Simulation summary

Crystal; System; Theory; Remark; Result
P on the Si sublattice at the coincidence-site interface of B20 CoSi(001) and O-terminated α-quartz SiO₂(0001); substitutional on Si (1.7 Å from the interface plane, one solute per 1.54 nm²), 8:7 commensurate cells, misorientation 0°, SiO₂ strains 2.9% and 1.8%; r2SCAN meta-GGA; "not checked against measurements; an idealized interface, with no sites tried inside the SiO2; the partner has distorted; r2SCAN probably overstates its magnetism; the host has moments that may be an artifact; the interface was relaxed in a higher electronic state"; segregation energy E_seg (zero: solute substituting in bulk CoSi, negative: bound) -0.54 eV
substitutional Cu on Si sites at the CoSi(001)/TiN(111) interface (B20 CoSi, Ti-terminated TiN); 1 solute per 1.15 nm², 6:15 surface unit cell match, twist angle 0°, TiN strain 1.5% and -2.4%; RPBE; "not checked against measurements; an idealized interface, with no sites tried inside the TiN; the interface was relaxed in a higher electronic state"; min E_seg vs. substitutional solute in bulk CoSi (E_seg < 0: segregation favored) -0.55 eV